Computed values

crystal & symmetry & theory & mean atomic volume [Å³/atom] \\
\hline
Na$_2$Cr$_2$NpS$_6$ & C2/m & r²SCAN & 21.1 \\
ordered Ca$_3$As$_{1.5}$P$_{0.5}$ & P2$_1$/c & r²SCAN+rVV10 & 28.7 \\
H2 Mn1 S2 & C2/m & r²SCAN+rVV10 & 16.1 \\
MgHf$_3$Fe$_8$ & R3m & r²SCAN & 14.3 \\